zircon-type scandium vanadate by r2SCAN+rVV10 -> E_f -3.20 eV per atom
GaAl2N3 [Cmc21], (110) surface by r²SCAN -> γ_surf 2.25 J m⁻²
BaBe12B [Fm-3c] by r²SCAN -> total magnetic moment per atom 0.00 μB/atom
B3AsP2 [P3m1] by r²SCAN -> volume 12.3 Å3/atom
strontium dialuminate (SrAl4O7) [P6_3/m] by r²SCAN -> total magnetic moment per atom 0.00 μB/atom
GaAlB2O6 [P2/c] by HSE06 -> calculated minimum vertical gap between the valence and conduction bands 7.01 eV, calculated Eg (with SOC) 7.01 eV
SmCoGe2 [Immm], (103) surface, no spin by r²SCAN -> γ_surf 1.25 J m⁻²
Ac5Sc2Nb3Te5 [I4/mmm] by r2SCAN+rVV10 -> volume 31.3 Å3/atom